Calculations on hexagonal YSiGe in P6/mmm with r2SCAN+SOC yield a volume of 20.4 Å³ per atom.
Calculations on spinel Ni2GeO4 with vdW-DF2 yield a volume of 10.9 Å³ per atom.